Computed values

Within r²SCAN, a near-interfacial Si DB (back bonds to 2 O and 1 Si) in the SiO$_2$/Si$_{0.75}$Ge$_{0.25}$(110) structure with Si$_{0.75}$Ge$_{0.25}$ constrained in-plane to the Si lattice (1.4 Å into the amorphous SiO2 from interface 1, total charge -1, reaction: Si-H → H in one of that atom's back bonds) (remark: one path at one site in one model; the bonds that change differ from those named; an end point may not be fully relaxed; the reactants have a lower arrangement; the same calculation in HSE06 missed its lab check) is found to have an energy of the initial state relative to the neutral passivated site alone and an electron at the conduction edge of Si0.75Ge0.25 of 2.57 eV.